Within r2SCAN meta-GGA, Ti$_{4}$TaFe in C2/m is found to have an on-site magnetic moment m_Ta of 0.05 μ_B and an on-site magnetic moment m_Fe of -0.78 μ_B.
NiFeTe$_{2}$ in P$\bar{4}$m2 was studied in r2SCAN+rVV10, where its relative change in magnetic moment per unit volumetric strain, (dM/M)/(dV/V) equals 0.31 and its hydrostatic bulk modulus equals 30.0 GPa.
HfCu$_{2}$P$_{2}$ in P$\bar{3}$m1 was studied in r2SCAN meta-GGA, where its unscreened Drude ħω_p equals 2.59 eV, its minimum principal-axis bare plasma energy ħω_p,min equals 2.43 eV, its position of the lowest plasmon resonance equals 7.97 eV, its α$_{s}$ (opaque sample) equals 53 %, its T$_{vis}$ of a 10 nm film equals 29 % and its hyperbolic bandwidth equals 0.00 eV.
Within r2SCAN+rVV10, C$_{17}$H$_{16}$Br$_{2}$N$_{2}$O$_{2}$Zn in P$\bar{1}$ is found to have a 2p orbital population per N atom (occupied states) of 3.7, an occupied N 2p band centre relative to the VBM of -5.15 eV, a 1s orbital population per H atom (occupied states) of 0.7, an occupied H 1s band centre relative to the VBM of -6.08 eV, a 3d orbital population per Zn atom (occupied states) of 10 and an occupied Zn 3d band centre relative to the VBM of -5.13 eV.
Within r2SCAN+U, BaCoF$_{5}$ in P2$_{1}$2$_{1}$2$_{1}$ is found to have a calculated minimum direct energy gap of 2.65 eV.
BaZn$_{3}$ScGaO$_{7}$ in P6$_{3}$mc was studied in r2SCAN meta-GGA, where its modulus of the zinc nuclear quadrupole coupling e²Qq/h equals 10.8 MHz, its highest nuclear quadrupole resonance frequency of zinc equals 2.94 MHz, its scandium electric field gradient (V$_{zz}$) equals 0.79 ×10²¹ V/m², its asymmetry parameter of the electric field gradient at Sc equals 0.00, its modulus of the scandium nuclear quadrupole coupling e²Qq/h equals 4.18 MHz and its highest nuclear quadrupole resonance frequency of scandium equals 0.896 MHz.
The 121Sb Mössbauer effect in Li$_{4}$MnSbO$_{6}$ in C2 was studied in r2SCAN meta-GGA, where its isomeric shift of Sb referred to InSb equals 7.76 mm/s, its Sb quadrupole coupling constant equals 2.58 mm/s, its antimony electric field gradient (V$_{zz}$) equals -5.89 ×10²¹ V/m² and its asymmetry parameter of the electric field gradient at Sb equals 0.10.
Within r2SCAN meta-GGA, orthorhombic B1 Pd3 Zn1 in Cmmm is found to have a boron electric field gradient (V$_{zz}$) of 0.40 ×10²¹ V/m², an asymmetry parameter of the electric field gradient at B of 0.33, a modulus of the boron nuclear quadrupole coupling e²Qq/h of 0.395 MHz and a highest nuclear quadrupole resonance frequency of boron of 0.201 MHz.
Hf$_{2}$CrPd in P4/mmm was studied in r2SCAN meta-GGA, where its average spin moment per Cr atom including induced moments equals 1.08 μ_B.
LaAu$_{2}$InSn in P4/nmm was studied in r2SCAN meta-GGA, where its 5d orbital population per La atom (occupied states) equals 2.1, its band center ε_5d − E$_{F}$ of occupied La states equals -2.21 eV, its 4f orbital population per La atom (occupied states) equals 0.2, its band center ε_4f − E$_{F}$ of occupied La states equals -1.62 eV, its 5d orbital population per Au atom (occupied states) equals 9.6 and its band center ε_5d − E$_{F}$ of occupied Au states equals -5.05 eV.
Within r2SCAN+rVV10 shifted to the HSE06 gap, InSbTe3 in Pnma is found to have a refractive index n (λ → ∞) of 3.77, an electronic part of the relative permittivity (ε$_{el}$) of 14.2, a refractive index at 589 nm of 4.91, an optical birefringence (λ → ∞) of 0.317, a birefringence (λ = 589 nm) of 1.195 and a direct optical absorption onset E$_{onset}$ at 1 μm⁻¹ of 1.21 eV.
Within r2SCAN+rVV10, BaSrPbCl$_{6}$ in P$\bar{3}$1c is found to have a calculated minimum direct energy gap of 5.00 eV and a calculated E$_{gap}$ with SO coupling of 4.13 eV.
Mg$_{2}$SiTe$_{4}$ in Pnma was studied in r2SCAN+rVV10, where its b-axis electron effective mass equals 0.31 m₀, its electron effective mass along a equals 0.37 m₀ and its effective mass of electrons along the crystallographic c axis equals 1.6 m₀.
CaAl in Pmmn was studied in r2SCAN meta-GGA, where its mean Bader atomic volume of calcium equals 17.1 Å³ and its mean Bader atomic volume of aluminum equals 35.2 Å³.
Within r2SCAN meta-GGA, Ru$_{2}$MnAl in P4/mmm is found to have a ħω_p of 4.00 eV, a root mean square (RMS) electron velocity on the Fermi surface of 3.91 ×10⁵ m/s, a product of resistivity and mean free path of 14.9 ×10⁻¹⁶ Ω m², a lowest plasma frequency ω$_{p}$ of 2.80 eV, an ω$_{p}$,max of 4.49 eV and a ρλ along the most favorable axis of 11.8 ×10⁻¹⁶ Ω m².
Hf$_{6}$MnAl$_{2}$ in P$\bar{6}$2m was studied in r2SCAN meta-GGA, where its magnetization M equals 0.0 Bohr magnetons per atom.